Calculated properties

Calculations on the band of the Si-H stretch of SiH bonded to three Si (one mode per cell) at the reacting site after the step GeH4(g) → GeH3* + H* (at two bonded surface atoms (bare Si and bare Si)) on otherwise H-covered Si(110) (1.3 nm² cell) with r2SCAN+rVV10 (remark: the product may have lower forms) yield an average length of the stretching bonds of 1.495 Å and a k∥ (Cartesian, interatomic, along the bond) of 15.8 eV/Å². With r2SCAN+rVV10, we obtain for the band of the O-H stretch of weakly hydrogen-bonded OH bonded to Si (the higher in wavenumber of 2 such; 4 modes per cell) at the reacting site after the step O-H* + MoOCl4 → O-MoOCl3* + HCl on OH-terminated α-cristobalite SiO2(101) with 4.9 single Si-OH groups per nm² (1.6 nm² cell) (remark: the product may have lower forms) an average length of the stretching bonds of 0.964 Å, a k∥ (Cartesian, interatomic, along the bond) of 48.6 eV/Å² and a hydrogen-bond length from H to Cl or O of 2.53 Å.